Computed values

DFT (r2SCAN) gives the 197Au nuclear gamma resonance (NGR) spectrum of trigonal Hf10AuSn7 [P-31m] a quadrupole splitting ΔE_Q of Au of -0.67 mm/s, a principal EFG component V_zz at the Au site of -6.35 ×10²¹ V/m² and a gold electric field gradient (EFG) asymmetry parameter of 0.00. DFT (r2SCAN) gives the 197Au nuclear gamma resonance (NGR) spectrum of rhombohedral PdAu2Zn2 [R-3m] a quadrupole splitting ΔE_Q of Au of -0.09 mm/s, a principal EFG component V_zz at the Au site of -0.83 ×10²¹ V/m² and a gold electric field gradient (EFG) asymmetry parameter of 0.01. DFT (r2SCAN) predicts that the 197Au Mössbauer spectrum of ErAu2 [I4/mmm] has a quadrupole splitting ΔE_Q of Au of -1.34 mm/s, a principal EFG component V_zz at the Au site of -12.6 ×10²¹ V/m² and a gold electric field gradient (EFG) asymmetry parameter of 0.00. r²SCAN+rVV10 predicts that the 197Au nuclear gamma resonance (NGR) spectrum of orthorhombic K5AuO2At2 [Pbam] has a quadrupole splitting ΔE_Q of Au of -5.69 mm/s, a principal EFG component V_zz at the Au site of -53.5 ×10²¹ V/m² and a gold electric field gradient (EFG) asymmetry parameter of 0.12. DFT (r2SCAN) predicts that the 193Ir nuclear gamma resonance (NGR) spectrum of orthorhombic WTcIr2 [Cmcm] has a quadrupole splitting ΔE_Q of Ir of -1.28 mm/s, a principal EFG component V_zz at the Ir site of -7.83 ×10²¹ V/m² and an iridium electric field gradient (EFG) asymmetry parameter of 0.60. DFT (r2SCAN) gives the 193Ir Mössbauer spectrum of Li2IrF6 [P42/mnm] a quadrupole splitting ΔE_Q of Ir of -6.58 mm/s, a principal EFG component V_zz at the Ir site of -42.5 ×10²¹ V/m² and an iridium electric field gradient (EFG) asymmetry parameter of 0.14. r²SCAN+rVV10 predicts that the 197Au Mössbauer spectrum of Au2Se [Pn-3m] has a quadrupole splitting ΔE_Q of Au of -5.04 mm/s, a principal EFG component V_zz at the Au site of -47.5 ×10²¹ V/m² and a gold electric field gradient (EFG) asymmetry parameter of 0.00. DFT (r2SCAN) predicts that the 197Au nuclear gamma resonance (NGR) spectrum of tetragonal Y2Ni3AuGa4 [P-4m2] has a quadrupole splitting ΔE_Q of Au of -0.13 mm/s, a principal EFG component V_zz at the Au site of -1.18 ×10²¹ V/m² and a gold electric field gradient (EFG) asymmetry parameter of 0.00. DFT (r2SCAN) gives the 193Ir nuclear gamma resonance (NGR) spectrum of tetragonal CaRuIrAs2 [I-4m2] a quadrupole splitting ΔE_Q of Ir of 1.66 mm/s, a principal EFG component V_zz at the Ir site of 10.8 ×10²¹ V/m² and an iridium electric field gradient (EFG) asymmetry parameter of 0.00. DFT (r2SCAN) gives the 197Au nuclear gamma resonance (NGR) spectrum of orthorhombic AuCrGeSe3 [Cmcm] a quadrupole splitting ΔE_Q of Au of -3.80 mm/s, a principal EFG component V_zz at the Au site of -35.8 ×10²¹ V/m² and a gold electric field gradient (EFG) asymmetry parameter of 0.12. DFT (r2SCAN) gives the 197Au nuclear gamma resonance (NGR) spectrum of tetragonal VPdPtAu [P4mm] a quadrupole splitting ΔE_Q of Au of 0.70 mm/s, a principal EFG component V_zz at the Au site of 6.55 ×10²¹ V/m² and a gold electric field gradient (EFG) asymmetry parameter of 0.17. DFT (r2SCAN) gives the 193Ir nuclear gamma resonance (NGR) spectrum of tetragonal CaIrP [I41md] a quadrupole splitting ΔE_Q of Ir of -4.22 mm/s, a principal EFG component V_zz at the Ir site of -24.1 ×10²¹ V/m² and an iridium electric field gradient (EFG) asymmetry parameter of 0.92. DFT (r2SCAN) gives the 197Au nuclear gamma resonance (NGR) spectrum of monoclinic La6RhAu2 [P21/c] a quadrupole splitting ΔE_Q of Au of 1.77 mm/s, a principal EFG component V_zz at the Au site of 14.7 ×10²¹ V/m² and a gold electric field gradient (EFG) asymmetry parameter of 0.92. DFT (r2SCAN) gives the 197Au nuclear gamma resonance (NGR) spectrum of tetragonal Ir2AuGa2 [P4/mbm] a quadrupole splitting ΔE_Q of Au of 1.17 mm/s, a principal EFG component V_zz at the Au site of 11.0 ×10²¹ V/m² and a gold electric field gradient (EFG) asymmetry parameter of 0.00. DFT (r2SCAN) predicts that the 193Ir nuclear gamma resonance (NGR) spectrum of tetragonal ZrIrPtZn [I-4m2] has a quadrupole splitting ΔE_Q of Ir of 1.15 mm/s, a principal EFG component V_zz at the Ir site of 7.49 ×10²¹ V/m² and an iridium electric field gradient (EFG) asymmetry parameter of 0.00. DFT (r2SCAN) predicts that the 193Ir nuclear gamma resonance (NGR) spectrum of monoclinic Ca2MgIrO6 [C2/m] has a quadrupole splitting ΔE_Q of Ir of 0.38 mm/s, a principal EFG component V_zz at the Ir site of 2.18 ×10²¹ V/m² and an iridium electric field gradient (EFG) asymmetry parameter of 0.96. DFT (r2SCAN) predicts that the 193Ir nuclear gamma resonance (NGR) spectrum of orthorhombic VIrB3 [Cmcm] has a quadrupole splitting ΔE_Q of Ir of -0.76 mm/s, a principal EFG component V_zz at the Ir site of -4.74 ×10²¹ V/m² and an iridium electric field gradient (EFG) asymmetry parameter of 0.52. DFT (r2SCAN) predicts that the 197Au nuclear gamma resonance (NGR) spectrum of orthorhombic Gd2YIrAu2In3 [Amm2] has a quadrupole splitting ΔE_Q of Au of 2.96 mm/s, a principal EFG component V_zz at the Au site of 27.9 ×10²¹ V/m² and a gold electric field gradient (EFG) asymmetry parameter of 0.13. DFT (r2SCAN) predicts that the 197Au nuclear gamma resonance (NGR) spectrum of orthorhombic Cu8AuZn4 [Pmm2] has a quadrupole splitting ΔE_Q of Au of 2.30 mm/s, a principal EFG component V_zz at the Au site of 21.7 ×10²¹ V/m² and a gold electric field gradient (EFG) asymmetry parameter of 0.02. DFT (r2SCAN) predicts that the 197Au nuclear gamma resonance (NGR) spectrum of monoclinic AgAuF3 [P21/c] has a quadrupole splitting ΔE_Q of Au of -0.85 mm/s, a principal EFG component V_zz at the Au site of -7.45 ×10²¹ V/m² and a gold electric field gradient (EFG) asymmetry parameter of 0.66. DFT (r2SCAN) predicts that the 193Ir Mössbauer spectrum of Hf2RhIr [Cmcm] has a quadrupole splitting ΔE_Q of Ir of 2.65 mm/s, a principal EFG component V_zz at the Ir site of 15.1 ×10²¹ V/m² and an iridium electric field gradient (EFG) asymmetry parameter of 0.95. DFT (r2SCAN) predicts that the 193Ir nuclear gamma resonance (NGR) spectrum of hexagonal Y3Rh2IrSn3 [P-62m] has a quadrupole splitting ΔE_Q of Ir of 1.07 mm/s, a principal EFG component V_zz at the Ir site of 6.91 ×10²¹ V/m² and an iridium electric field gradient (EFG) asymmetry parameter of 0.00. DFT (r2SCAN) gives the 197Au nuclear gamma resonance (NGR) spectrum of orthorhombic Y4AuGa3 [Pmm2] a quadrupole splitting ΔE_Q of Au of -2.30 mm/s, a principal EFG component V_zz at the Au site of -19.6 ×10²¹ V/m² and a gold electric field gradient (EFG) asymmetry parameter of 0.83. DFT (r2SCAN) predicts that the 193Ir nuclear gamma resonance (NGR) spectrum of tetragonal Ca2IrC [P4/mmm] has a quadrupole splitting ΔE_Q of Ir of -13.69 mm/s, a principal EFG component V_zz at the Ir site of -88.8 ×10²¹ V/m² and an iridium electric field gradient (EFG) asymmetry parameter of 0.00.